Computed values

formula, symmetry, method, "E_mix (ref. LuWO4 and LaWO4, both C2/c) [meV atom⁻¹]"
LaLuW2O8, C2, DFT-r2SCAN, 11.98